First-principles data

| compound | space group | case | functional | result |
|---|---|---|---|---|
| Ag$_2$Sr$_5$O$_8$ | I4/mmm, no. 139 | T = 600 K | r2SCAN | third-order force as a percentage of the second-order force for classical thermal displacements 26; percentage contribution of four-phonon processes to the scattering of heat-carrying phonons 16; percentage of κ$_{lat}$ carried by phonon coherences 22 |
| GeSiO4 | I-4 | - | r2SCAN | maximum phonon frequency 1116 cm-1; highest zone-centre LO frequency 1115 cm-1; centroid of the phonon DOS 499 cm-1; Debye temp. (from avg. phonon frequency) 957 K; largest phonon band gap 271 cm-1; zero-point vibrational energy 92.8 meV atom⁻¹ |